Calculations on Pb/InSe monolayer with one upper-face Se monovacancy (one Pb atom, no substrate) with HSE06+rVV10 on r2SCAN+rVV10 geometries (remark: the same calculation in r2SCAN+rVV10 missed its lab check) yield a binding energy (at its deepest site, against the free atom, positive if bound) of 2.59 eV, an energy relative to the free atom (at the transition state for passing through) of -0.99 eV, an energy relative to an adatom on the pristine sheet (at its deepest site) of -1.34 eV and an energy relative to an adatom on the pristine sheet (at the transition state for passing through) of 0.26 eV.
Calculations on the Cl-H pair (Cl on Mo's site and interstitial H) in Mo (#229) (supercell: 108 sites, separation: 2.20 Å, shared host neighbors: none, Mo neighbors of H: 3) with PBEsol on rescaled r2SCAN geometries (remark: not checked against measurements) yield a binding energy (positive if they attract) of 0.576 eV.
With DFT-r2SCAN, we obtain for the Al-Al pair (Al on Si's site) in NiSi (#62) (MnP prototype, 96-site cell, d_pair = 3.28 Å, d_sites = 3.33 Å, 2 host atoms neighboring both defects) (remark: not checked against measurements) a binding energy (positive if they attract) of -0.013 eV.
Calculations on V/1H-MoTe₂ free-standing monolayer with one Te2 double vacancy, both Te atoms of a column removed (one V atom) with HSE06+rVV10 on r2SCAN+rVV10 geometries (remark: the same calculation in r2SCAN+rVV10 missed its lab check) yield a binding energy (at its deepest site, against the free atom, positive if bound) of 3.59 eV, an energy relative to the free atom (at the transition state for passing through) of -3.00 eV, an energy relative to an adatom on the pristine sheet (at its deepest site) of -1.95 eV and an energy relative to an adatom on the pristine sheet (at the transition state for passing through) of -1.35 eV.
With RPBE on r2SCAN+rVV10 geometries, we obtain for one Sc atom on a free-standing 1H-MoTe₂ sheet with an O impurity on one Te site of the upper surface (remark: the same calculation in r2SCAN+rVV10 missed its lab check; at its deepest site the atom has taken the place of one Mo, which it pushed off) a binding energy (at its deepest site, against the free atom, positive if bound) of 3.74 eV and an energy relative to an adatom on the pristine sheet (at its deepest site) of -2.55 eV.
With r2SCAN+rVV10, we obtain for one Ca atom on free-standing monolayer 1H-MoTe2 with O in place of one Te of the upper face (remark: this method missed its lab check) a binding energy (at its deepest site, against the free atom, positive if bound) of 3.06 eV, an energy relative to the free atom (at the transition state for passing through) of 0.45 eV, an energy relative to bulk Ca (at its deepest site) of -0.83 eV, an energy relative to bulk Ca (at the transition state for passing through) of 2.68 eV, an energy relative to an adatom on the pristine sheet (at its deepest site) of -1.67 eV and an energy relative to an adatom on the pristine sheet (at the transition state for passing through) of 1.84 eV.
With DFT-r2SCAN, we obtain for the Ti-O pair (Ti on Al's site and interstitial O) in AlRu (#221) (CsCl-type, 108 sites, 4.52 Å separation, no host atom shared as a neighbour, O surrounded by 2 Al and 1 Ru) (remark: not checked against measurements) a binding energy (positive if they attract) of 0.010 eV.
Calculations on the Ti-N pair (Ti on Ru's site and interstitial N) in Ru (#194) (supercell with 96 lattice sites) with PBEsol on rescaled r2SCAN geometries (remark: not checked against measurements) yield a binding energy (of the most stable configuration found, positive if they attract) of 0.924 eV.
Calculations on one rhenium atom on free-standing monolayer 1H-MoTe₂ with one molybdenum vacancy with r2SCAN+rVV10 (remark: this method missed its lab check) yield a binding energy (at its deepest site, against the free atom, positive if bound) of 10.25 eV, an energy relative to the free atom (at the transition state for passing through) of -3.91 eV, an energy relative to bulk Re (at its deepest site) of -2.29 eV, an energy relative to bulk Re (at the transition state for passing through) of 4.05 eV, an energy relative to an adatom on the pristine sheet (at its deepest site) of -8.76 eV and an energy relative to an adatom on the pristine sheet (at the transition state for passing through) of -2.43 eV.